{"formula": "orthorhombic Sr3Au7Ge4", "sg": "Imm2", "xc": "r2SCAN", "volume [Å³/atom]": 21}
{"formula": "tetragonal Fe5NiIr4", "sg": "P4/mmm", "xc": "r2SCAN", "states at the Fermi level [per eV per atom]": 0.37}
{"formula": "hexagonal MnV4S8", "sg": "P6_3/mmc", "xc": "r2SCAN", "energy of formation [eV/atom]": -1.1}
{"formula": "Ba5Ga2Sn5", "sg": "C2/m", "xc": "HSE06", "computed band gap [eV]": 0.0}